Calculations on Ni5Ge (space group C2/m) with r²SCAN yield an E_form of -0.12 eV atom⁻¹. With r²SCAN, we obtain for the hafnium titanium niobium nitride Hf2TiNbN4 (space group P3m1) an E_form of -1.68 eV atom⁻¹. With WC, we obtain for Cd2OSe (space group I-42d) an E_form of -0.79 eV atom⁻¹. Calculations on Ga2Al2B3As7 (space group I-4m2) with r²SCAN yield an E_form of -0.16 eV atom⁻¹.